DFT results

Ge₃SSeTe [Cm], +2.4% [001] uniaxial strain; PET-OMAD-S (machine-learned potential); energy relative to the unstrained cell 1.255 meV/atom; uniaxial stress, positive in tension 0.727 GPa
Pb₃Si₅ [Pmm2], +0.5% [100] uniaxial strain; GGA-PBE; density of states within about 0.2 eV of the Fermi level 0.213 states/eV per atom
HfWCN [P4/mmm]; r²SCAN; density of states within about 0.2 eV of the Fermi level 0.391 states/eV per atom; mean Fermi velocity 7.329 10⁵ m/s
ilmenite NiTiO3 [R-3], +2.4% biaxial strain in the (0001) plane; GGA-PBE; strain normal to the (0001) plane -2.066 %